First-principles data

At the PET-MAD-S 1.6 (machine-learned potential) level, SrLaAuSi3 (strontium lanthanum gold silicide) in Amm2, No. 38 (remark: without LO-TO splitting) shows a highest zone-center phonon frequency of 426 cm-1.

According to GGA-PBE, Sr4Bi2O (strontium bismuth oxide) in I4/mmm, No. 139 has a shear modulus (Hill average) of 25.14 GPa, a Young's modulus (Hill average) of 61.81 GPa, an elastic constant C11 of 78.17 GPa, an elastic constant C12 of 19.31 GPa and an elastic constant C13 of 20.66 GPa.

According to DFT-LDA, Zn7HgS8 (zinc mercury sulfide) in P3m1, No. 156 has a formation energy of -0.80 eV/atom.

At the r²SCAN level, B2NP in Amm2 (remark: doubtful) shows a hole mass (harmonic mean over directions) of 0.450 m_e.